Calculated properties

At the r²SCAN level, BNNiY (P4/nmm, tetragonal) shows a L* of 65, a CIELAB a* of -7, a b* coordinate in CIELAB colour space of 2 and a metric chroma C*ab of 7.
At the r²SCAN level, BaCaGaGeN (P2₁/m, monoclinic) shows a L* of 69, a CIELAB a* of -3, a b* coordinate in CIELAB colour space of -1 and a metric chroma C*ab of 3.
At the r²SCAN level, EuGa₄ (I4/mmm, tetragonal) shows a L* of 81, a CIELAB a* of 0.00, a b* coordinate in CIELAB colour space of -3 and a metric chroma C*ab of 3.
According to r²SCAN, Ti4Ni4Ge7 (I4/mmm) has a L* of 74, a CIELAB a* of 2, a b* coordinate in CIELAB colour space of 1 and a metric chroma C*ab of 2.
According to r²SCAN+rVV10, Ag2SnAsTe4 (P2/m) has a L* of 85, a CIELAB a* of 2, a b* coordinate in CIELAB colour space of 0.00 and a metric chroma C*ab of 2.
At the r²SCAN level, In5Te (Cmmm) shows a L* of 88, a CIELAB a* of 1, a b* coordinate in CIELAB colour space of 0.00 and a metric chroma C*ab of 1.
At the r²SCAN level, In₂La₂PtRh₃ (P3m1, trigonal) shows a L* of 79, a CIELAB a* of -3, a b* coordinate in CIELAB colour space of 2 and a metric chroma C*ab of 4.
According to r²SCAN, Sc₂Si₂W (P4/mbm, tetragonal) has a L* of 75, a CIELAB a* of -1, a b* coordinate in CIELAB colour space of -1 and a metric chroma C*ab of 2.
According to r²SCAN, BHoNi₄ (P6/mmm, hexagonal) has a L* of 83, a CIELAB a* of 0.00, a b* coordinate in CIELAB colour space of 3 and a metric chroma C*ab of 3.
At the r²SCAN level, CrNiSb₂ (P-3m1, trigonal) shows a L* of 77, a CIELAB a* of 2, a b* coordinate in CIELAB colour space of 5 and a metric chroma C*ab of 5.
According to r²SCAN+rVV10, La₄PtSe₂Te (P2/m, monoclinic) has a L* of 49, a CIELAB a* of 12, a b* coordinate in CIELAB colour space of -10 and a metric chroma C*ab of 15.
According to r²SCAN, La₂PdPt (R-3m, rhombohedral) has a L* of 80, a CIELAB a* of 17, a b* coordinate in CIELAB colour space of 20 and a metric chroma C*ab of 27.
At the r²SCAN level, Al₃Sc₂Si₂ (C2/m, monoclinic) shows a L* of 79, a CIELAB a* of 1, a b* coordinate in CIELAB colour space of -1 and a metric chroma C*ab of 2.
According to r²SCAN, LaP₂Ti (R-3m, rhombohedral) has a L* of 71, a CIELAB a* of 0.00, a b* coordinate in CIELAB colour space of -2 and a metric chroma C*ab of 2.
At the r²SCAN+rVV10 level, BaPd2SnSe4 (I-42m) shows a L* of 63, a CIELAB a* of -2, a b* coordinate in CIELAB colour space of 7 and a metric chroma C*ab of 7.
According to r²SCAN, NbCuGa (P21/m) has a L* of 77, a CIELAB a* of 1, a b* coordinate in CIELAB colour space of -1 and a metric chroma C*ab of 1.
According to r²SCAN+rVV10, Y6Sb2PTe3 (C2/m) has a L* of 60, a CIELAB a* of -2, a b* coordinate in CIELAB colour space of -5 and a metric chroma C*ab of 5.
At the r²SCAN level, ScHfCo4 (F-43m) shows a L* of 82, a CIELAB a* of 0.00, a b* coordinate in CIELAB colour space of 2 and a metric chroma C*ab of 2.
According to r²SCAN, Ru₆SnZr₅ (Immm, orthorhombic) has a L* of 76, a CIELAB a* of 1, a b* coordinate in CIELAB colour space of -1 and a metric chroma C*ab of 2.
At the r²SCAN level, As₃Ni₄Sn (Imm2, orthorhombic) shows a L* of 79, a CIELAB a* of 0.00, a b* coordinate in CIELAB colour space of 15 and a metric chroma C*ab of 15.
At the r²SCAN level, LaScNi4 (F-43m) shows a L* of 83, a CIELAB a* of 0.00, a b* coordinate in CIELAB colour space of 6 and a metric chroma C*ab of 6.
According to r²SCAN, S₆ScY₅ (C2/m, monoclinic) has a L* of 89, a CIELAB a* of -3, a b* coordinate in CIELAB colour space of 29 and a metric chroma C*ab of 29.
At the r²SCAN level, Au₄Hf₃ (I4/mmm, tetragonal) shows a L* of 75, a CIELAB a* of 1, a b* coordinate in CIELAB colour space of -3 and a metric chroma C*ab of 4.
According to r²SCAN, Mo₁₅W (Cmmm, orthorhombic) has a L* of 81, a CIELAB a* of 0.00, a b* coordinate in CIELAB colour space of -1 and a metric chroma C*ab of 1.
At the r²SCAN level, Pd12PtZn3 (P4/mmm) shows a L* of 84, a CIELAB a* of 4, a b* coordinate in CIELAB colour space of 2 and a metric chroma C*ab of 5.
According to r²SCAN, ThPb3 (Pm-3m) has a L* of 85, a CIELAB a* of 3, a b* coordinate in CIELAB colour space of -1 and a metric chroma C*ab of 3.
According to r²SCAN, AuTe₂Zr₆ (P-62m, hexagonal) has a L* of 78, a CIELAB a* of 0.00, a b* coordinate in CIELAB colour space of 5 and a metric chroma C*ab of 5.
At the r²SCAN level, Ag₃Mg₂Y₃ (Immm, orthorhombic) shows a L* of 82, a CIELAB a* of -1, a b* coordinate in CIELAB colour space of 10 and a metric chroma C*ab of 10.
At the r²SCAN level, CoFe₂Ti (F-43m, cubic) shows a L* of 80, a CIELAB a* of -4, a b* coordinate in CIELAB colour space of 3 and a metric chroma C*ab of 5.
At the r²SCAN level, Ir₃RhY₂ (R-3m, rhombohedral) shows a L* of 85, a CIELAB a* of 2, a b* coordinate in CIELAB colour space of 1 and a metric chroma C*ab of 2.
At the r²SCAN level, SrPtZn (Pnma) shows a L* of 79, a CIELAB a* of -7, a b* coordinate in CIELAB colour space of 7 and a metric chroma C*ab of 10.
According to r²SCAN, CaCuZn3 (Cmcm) has a L* of 83, a CIELAB a* of 4, a b* coordinate in CIELAB colour space of -1 and a metric chroma C*ab of 4.